a-InZnO (In:Zn = 1:3), O atom (bonded to 1 In and 3 Zn; 3.79 Å from the defect) at an O vacancy (charge +2; the missing O was bonded to 2 In and 2 Zn; nearest metals In at 1.6 Å, Zn at 2.8 Å, In at 2.8 Å, Zn at 3.2 Å and Zn at 3.2 Å)
functional: LAK on r2SCAN geometries
remark: such values missed their lab check; a learned potential made the glass; includes a lasting rearrangement of the glass
¹⁷O quadrupole coupling constant (C_Q): -1.56 MHz